Calculated properties

Formula; Symmetry; System; Functional; Remark; Result
TiSSe; P3m1; sheet, 3 layers; DFT (LDA); doubtful; work function φ 5.70 eV
delafossite CuGaO2; R-3m; (11-20) surface, 7.4 Å film; DFT-r2SCAN; -; E_vac − E_CBM 3.77 eV
TiWC2; R-3m; (11-20) surface, 7.6 Å film; DFT (LDA); -; γ_surf 3.66 J m-2
CrCo3O8; R-3m; sheet, 2 layers; PBE+D3(BJ); -; work function φ 7.55 eV
Si2N2O; Cmc21; (0 1 0) surface, 8.2 Å film; r2SCAN+D3(BJ); -; valence band maximum below the vacuum level 6.76 eV
Ga4AlPAs4; Cm; (0 1 0) surface, 7.9 Å film; DFT-PBEsol; -; valence band maximum below the vacuum level 5.13 eV
CoAgSi4; R-3m; -; DFT-PBEsol; -; DOS near EF (about ±0.2 eV) 0.459 states/eV per atom
Ti3MoN2; Imm2; (1 0 0) surface, 6.3 Å film; PET-MAD-S 1.6 (machine-learned potential); -; γ_surf 2.24 J m-2
In2Ga4As5Sb; P3m1; neutral point defect V_As (site 1 of 5), 36-atom cell, from the pure elements; MS2; doubtful: it includes the strain energy of another functional's geometry; formation energy E_f 3.32 eV
VNi3Te8; C2/m; sheet, 1 layer; rVV10; -; work function φ 4.77 eV
M-YTaO4; C2/c; Zr substituting for Y, 1 in 4; DFT-r2SCAN; -; total spin magnetic moment of the cell 1 Bohr magnetons
VAsBr; P3m1; -; LDA (VWN); -; theoretical bandgap energy 0.00 eV
WMoN2; P3m1; (11-20) surface, 5.8 Å film; DFT-PBEsol; -; γ_surf 1.57 J m-2
GaAl2P2As; P1; neutral point defect Ga_Al (site 2 of 4), 24-atom cell, from the pure elements; DFT-PBE; -; formation energy E_f 0.38 eV
In3Al2GaSe6; Cm; -; PBE+D3(BJ); -; "hole effective mass (harmonic mean over directions) 0.309 mₑ; modulus of rigidity (Hill average) 16.78 GPa; Young's modulus E in the Hill approximation 42.12 GPa; highest Γ-point phonon frequency of the simulation cell 352.4 cm-1; mixing enthalpy with respect to Cm InGaSe2 and Cm InAlSe2 -9.061 meV per atom; isotropic Poisson ratio (VRH) 0.255"
Rb2PdAgF6; I4/mmm; (1 0 0) surface, 9.2 Å film; DFT-PBEsol; -; theoretical bandgap energy 0.00 eV